{"compound": "ordered Ba0.5Sr0.5ZrO3", "space_group": "Pmm2, no. 25", "system": "(001) plane strained biaxially by +0.75%", "method": "r²SCAN", "remark": "doubtful", "direction-averaged hole mass m_h (harmonic mean) [m_0]": 1.322}